DFT results

Calculations on zincblende ZnS [F-43m, no. 216] ([110] axis strained uniaxially by -1%) with GGA-PBEsol (remark: doubtful) yield a mean transverse strain ε_trans of 0.332 %.
Calculations on NaCl-type MgSe ([110] axis strained uniaxially by +1.5%) with RPBE+D3+SOC yield a hole effective mass mh* harmonically averaged over directions of 0.350 mₑ, a strain energy per atom of 1.504 meV per atom and a uniaxial stress (+ tensile, − compressive) of 1.571 GPa.
Calculations on cubic Ir3Pt [Pm-3m, no. 221] with GGA-PBEsol yield a D_calc of 22.45 g cm⁻³, an average nearest-neighbour interatomic distance of 2.723 Å, an a-axis length of 3.850 Å, a mean nearest-neighbour (NN) distance of platinum for a coordination number of 12 of 2.723 Å and a mean nearest-neighbour (NN) distance of iridium for a coordination number of 12 of 2.723 Å.
With r²SCAN, we obtain for rhombohedral TlBiTe2 [R-3m, no. 166] a calculated band gap of 0.7 eV.